First-principles data

r²SCAN with HSE06 band edges predicts that Re on In's site in InAlP2 [P-4m2] (with the pure elements as reservoirs) (remark: not checked against measurements) has a midgap formation energy of 2.62 eV and a favoured charge state with the Fermi energy at the middle of the band gap of 0.00 e. HSE06 hybrid DFT gives Er replacing Y in rhombohedral FOY [R-3m] (each chemical potential set to the energy per atom of the pure element) (remark: a hybrid suits this metal reservoir poorly; the guest's 4f shell is frozen; not checked against measurements) a midgap formation energy of 0.22 eV, a favoured charge state with the Fermi energy at the middle of the band gap of 0.00 e, a formation energy at the VBM for charge state 0 of 0.22 eV, a formation energy at the VBM for charge state -1 of 6.54 eV and a formation energy at the VBM for charge state -2 of 12.88 eV.